According to r²SCAN, Ag substituting for Ti at the (113) twin boundary in C54 TiSi₂ (2.79 solute atoms per nm², with a the shortest axis and c the longest) has a shortest Ag-Si distance of 2.53 Å, a shortest Ag-Ti distance of 3.10 Å, a Bader charge of the Ag solute of -0.41 e and an expansion normal to the boundary, relative to the clean one of 0.10 Å.